DFT results

According to PBEsol, rhombohedral ordered Cd0.25Hg0.25Zn0.5Te in R3m, #160 has a volume of 31 Å³ per atom.